Calculated properties

ordered In$_{0.125}$Ga$_{0.875}$P$_{0.875}$As$_{0.125}$ [Cm], point defect $\mathrm{As_{P}}$ (q = 0) (site 3 of 4), 32-atom cell, from the pure elements; PBEsol; formation energy: 0.21 eV
Mg$_{3}$PtAl$_{3}$Ge$_{2}$ [P-62m], (10-10) slab, 11.7 Å film; r²SCAN+SOC; density of states within about 0.2 eV of the Fermi level: 0.198 states/eV per atom
Al2Se5 [C2/m], neutral Al vacancy, 42-atom cell, Se-rich; SCAN+rVV10 (remark: doubtful: it includes the strain energy of another functional's geometry); formation energy: 2.20 eV
In$_{4}$AlN$_{2}$As$_{3}$ [R3m]; PET-OMat-S (machine-learned potential) (remark: without LO-TO splitting); highest zone-center phonon frequency: 667 cm-1